Computed values

crystal & case & functional & remark & result \\
\hline
cobalt disilicide (CoSi$_2$) & (331) surface, fluorite structure, unreconstructed, terrace ending in a whole Si-Co-Si layer, vicinal to (111), lowest-energy edge termination in PBEsol at midway chemical potentials, whose least coordinated atom is Co with 6 neighbours, stoichiometric & LDA on rescaled PBEsol geometries & not checked against measurements & surface energy 2.04 J/m^2 \\
free-standing (010) slab of monoclinic (P21/c) Hf$_{0.5}$Zr$_{0.5}$O$_2$ with 6 cation layers & Hf and Zr in alternate planes, with 2 × (O replaced by NH) on each face per 27 Å² cell & PBEsol on r²SCAN+rVV10 geometries & not checked against measurements & surface energy (mean of both faces, relative to the crystal and free NH3 and H2O at 0 K) 2.55 J/m^2; E$_{rel}$ w.r.t. bulk monoclinic P21/c, NH$_3$(g) and H$_2$O(g) at 0 K 704.8 meV per cation; E$_{sub}$ per O replaced by NH (referenced to the clean slab, NH$_3$ consumed, H$_2$O formed, negative if favored) 0.957 eV \\